Within DFT-HSE06, a film, in (110) orientation, of Mg3RhCu2 (ca. 9 Å thick, outermost magnesium exchanged for zinc) is found to have a calculated bandgap of 0.0 eV.
Within SOGGA, Cu substituting for Pd (next to 6 Ag and 6 Pd) in PtPd2Ag3 (P-3m1) (25% Cu) (remark: doubtful) is found to have a N(E) within ~0.4 eV of EF of 0.498 states/eV per atom.
Within rMS-RPBEl, copper substituting for gold in cubic Ca2AuAg (Fm-3m, cubic) (substituted fraction x = 1/8) is found to have a N(E) within ~0.4 eV of EF of 0.609 states/eV per atom.
Within HISS+SOC, the (100) facet of tetragonal In2GaAsSb2 (I-4m2, tetragonal) (8.8 Å thin film) is found to have a conduction band minimum below the vacuum level of 3.8 eV.
A freestanding sheet of rhombohedral Ca2SCl2 (R-3m, rhombohedral) (number of layers: 1) was studied in rev-vdW-DF2, where its cleaving energy equals 0.2 J m-2.
The (100) surface of InGa3Al2As6 (C2) (6.1 Å film) was studied in DFT-PBEsol, where its conduction band minimum below the vacuum level equals 4.8 eV.
Within DFT-PBEsol, a neutral La interstitial in Ba3LaFe2O9 (P-3m1) (30-atom cell) is found to have a N(E) within ~0.4 eV of EF of 0.247 states/eV per atom, a spin polarisation in the vicinity of the Fermi level of -67.19 %, a total spin moment per cell of 13 Bohr magnetons and a maximum atom-resolved spin moment of 3.497 Bohr magnetons.
Within optB88-vdW, the (110) surface of MgScCu2 (Fm-3m) (4.5 Å film) is found to have a work function Φ of 3.1 eV.